{"compound": "Zr2VMn3", "space_group": "P63/mmc", "method": "DFT-r2SCAN", "CIELAB lightness": 79, "CIE a*": 1, "CIELAB yellow-blue coordinate b*": 3, "C*ab": 3}
{"compound": "HfTiCoRh", "space_group": "F-43m", "method": "DFT-r2SCAN", "CIELAB lightness": 74, "CIE a*": 2, "CIELAB yellow-blue coordinate b*": 1, "C*ab": 3}
{"compound": "YMgNi", "space_group": "C2/m", "method": "DFT-r2SCAN", "CIELAB lightness": 79, "CIE a*": 3, "CIELAB yellow-blue coordinate b*": 1, "C*ab": 4}
{"compound": "LaIrGa2Al4", "space_group": "P4/mmm", "method": "DFT-r2SCAN", "CIELAB lightness": 76, "CIE a*": 2, "CIELAB yellow-blue coordinate b*": 1, "C*ab": 2}